Calculations on cubic AlCaO6SrTa (F-43m) with LDA (remark: doubtful) yield a hole effective mass (harmonic mean over directions) of 1.103 m₀.
With LDA, we obtain for monoclinic AsB2Ga2PSb2 (C2) (remark: doubtful: the gap is so narrow that the bands may be inverted) a hole effective mass (harmonic mean over directions) of 0.215 m₀.
Calculations on IrGaS (Pmn21) with r2SCAN yield a hole effective mass (harmonic mean over directions) of 0.340 m₀.
With LDA, we obtain for orthorhombic BiNbO4 (Cmc21) a hole effective mass (harmonic mean over directions) of 1.387 m₀.
With r2SCAN, we obtain for Sr2Nb2O7 (C2/m) a hole effective mass (harmonic mean over directions) of 1.977 m₀, a GH of 21.97 GPa, an aggregate Young's modulus Y (VRH) of 60.47 GPa, a Poisson's ratio (Voigt–Reuss–Hill average) of 0.376 and a polycrystalline longitudinal sound velocity of 5.265 km/s.
Calculations on orthorhombic As4BaH4Sr3 (Imm2) with r2SCAN yield a hole effective mass (harmonic mean over directions) of 0.550 m₀.
Calculations on rhombohedral BiI6In2Rb (R3) with vdW-DF3-opt2 yield a hole effective mass (harmonic mean over directions) of 0.798 m₀.
With r2SCAN+D3(BJ), we obtain for monoclinic S2Sc6Se2Te5 (C2/m) a hole effective mass (harmonic mean over directions) of 0.323 m₀.
With HSE06, we obtain for Pb2Sn3HgSe6 (Cm) (remark: doubtful) a hole effective mass (harmonic mean over directions) of 0.333 m₀.
Calculations on monoclinic GePtS2Se (C2/m) with optB88-vdW yield a hole effective mass (harmonic mean over directions) of 1.027 m₀.
Calculations on rhombohedral CdIn2O6Si (R-3) with SCAN yield a hole effective mass (harmonic mean over directions) of 1.598 m₀.
With SCAN+rVV10, we obtain for orthorhombic La2OSTe (Ima2) a hole effective mass (harmonic mean over directions) of 0.544 m₀ and an alloy formation enthalpy from the Ibam parent compounds La2OS2 and La2OTe2 of 61.44 meV atom⁻¹.